First-principles data

amorphous InGaZnO4 of low density (5.24 g/cm³), Zn atom (bonded to 5 O at 1.95 to 2.12 Å), defect-free, quenched sample 7
functional: DFT-r2SCAN
remark: such values missed their lab check; a learned potential made the glass
quadrupole coupling C_Q of ⁶⁷Zn: 9.4 MHz
field-gradient asymmetry η: 0.17